Calculated properties

CsLiTa2O6 (Fm-3m) by PBE (remark: doubtful) => hole effective mass m_h* harmonically averaged over directions 1.547 m₀
Ca2AuN (Fm-3m, #225), 5 GPa by WC (remark: doubtful: the gap is so narrow that the bands may be inverted) => hole effective mass m_h* harmonically averaged over directions 0.228 m₀
Ga4Al4NP7 (Cm, #8) by rev-vdW-DF2 (remark: doubtful: the gap is so narrow that the bands may be inverted) => hole effective mass m_h* harmonically averaged over directions 0.245 m₀
SnPbZrTiO6 (Imm2, #44) by r2SCAN => hole effective mass m_h* harmonically averaged over directions 0.623 m₀
Pb2ZrHfO6 (P4mm), on the lattice of Pb2ZrTiO6 by r2SCAN => hole effective mass m_h* harmonically averaged over directions 0.538 m₀
rock-salt SrSe (Fm-3m), +3% biaxial strain in the (001) plane by WC => hole effective mass m_h* harmonically averaged over directions 0.414 m₀
InGaAlN3 (P3m1, #156), (0001)-plane biaxial strain: +0.75% by PBEsol => hole effective mass m_h* harmonically averaged over directions 0.474 m₀, strain energy per atom 1.361 meV atom⁻¹, direction-averaged in-plane stress σ_ip (positive for tension) 2.467 GPa
Al3PAs2 (P3m1, #156) by PBE => hole effective mass m_h* harmonically averaged over directions 0.262 m₀
AlB3N2P2 (Pmm2) by r²SCAN+rVV10 => hole effective mass m_h* harmonically averaged over directions 0.370 m₀
magnesium hafnate (MgHfO3) (P4mm, #99), at the lattice parameters of MgTiO3 by LDA (remark: doubtful) => hole effective mass m_h* harmonically averaged over directions 1.258 m₀
In8Se7S (P3m1, #156) by PBE+D3(BJ) => hole effective mass m_h* harmonically averaged over directions 0.112 m₀
h-BN (P63/mmc), -1.5% uniaxial strain along [0001] by non-SCC DFTB+LJ (tight binding) (remark: doubtful) => hole effective mass m_h* harmonically averaged over directions 0.944 m₀
GaB4N5 (R3m, #160), under biaxial strain of +2% in the (10-10) plane, other dimensions fixed by r²SCAN+rVV10 => hole effective mass m_h* harmonically averaged over directions 0.863 m₀
Mg3Zn2O5 (R-3m, #166), (0001)-plane biaxial strain: -1.5% by PBE => hole effective mass m_h* harmonically averaged over directions 1.178 m₀, strain energy per atom 4.897 meV atom⁻¹, direction-averaged in-plane stress σ_ip (positive for tension) -5.430 GPa
Ge3Si5 (Amm2, #38), (100)-plane biaxial strain: -2% by PBE (remark: doubtful: the gap is so narrow that the bands may be inverted) => hole effective mass m_h* harmonically averaged over directions 0.177 m₀
barium tungsten oxide (BaWO4) (I41/a, #88), 6 GPa by PBE (remark: doubtful) => hole effective mass m_h* harmonically averaged over directions 2.766 m₀